DFT results

The reaction H2O(g) → O(surface) + H2(g) on initially bare W(110), after adsorbing 10.6 O per nm² (0.85 nm² cell) was studied in r2SCAN+rVV10 (remark: this method missed its lab check), where its mean reaction energy (from zero up to this coverage) equals -1.91 eV. Si2H6 on Ni-terminated δ-Ni2Si(100), indexed with b < a < c was studied in rev-vdW-DF2, where its zero-point energy change on adsorption equals -0.04 eV, its net Bader charge on the adsorbate equals 0.00 e, its work function change on adsorption (one adsorbate per 1.05 nm²) equals -0.13 eV and its highest harmonic wavenumber of the adsorbate equals 2121 cm-1. ZnO (P63mc) with Ga on 1.39% of the Zn sites (5.9×10²⁰ cm⁻³) (periodic array of neutral dopants, at the undoped r2SCAN lattice, no spin-orbit coupling) was studied in DFT-r2SCAN (remark: not checked against measurements), where its Fermi level above the conduction band edge equals 0.868 eV. The reaction O-H* + GeH4 → O-GeH3* + H2 on amorphous SiO2 with 4.1 OH/nm² (1.45 nm² supercell, gas pressure 10 Pa) was studied in transition-state theory on HSE06-D3(BJ)//r2SCAN+rVV10 (remark: r2SCAN+rVV10 missed its lab check on sticking probabilities; one patch of a glass that a learned potential made; the adsorbed and transition states count from slightly different forms of the surface; the slab has a lower form), where its Arrhenius activation energy of the reaction from the adsorbed state (250 °C) equals 1.77 eV and its log10 of the rate constant of the reaction from the adsorbed state in s⁻¹ (250 °C) equals -5.8.